(001)-oriented InSn surface in Pmmn, orthorhombic, 20.1 Å film / r²SCAN / electronic density of states near the Fermi level (within about 0.2 eV): 0.378 states/eV per atom
MgZrAl, thin (10-10)-oriented layer, about 14 Å thick (on the ordered crystal's own axes), with Ga for the outermost Al / HSE (remark: doubtful: the average over energy may be far from the value at the Fermi level itself, and can even change the other way) / electronic density of states near the Fermi level (within about 0.2 eV): 0.632 states/eV per atom
Fr2Ni3S4 in Fmmm, orthorhombic / r²SCAN / cell length a: 5.938 Å / cell length b: 10.11 Å / cell parameter along the c axis: 15.46 Å / mass density: 5.372 g/cc / average nearest-neighbor distance ⟨d_NN⟩: 2.500 Å / minimum distance between any two atoms: 2.204 Å
Ga3Bi in P63/mmc, hexagonal / GGA-PBEsol / volume per atom: 22 A^3/atom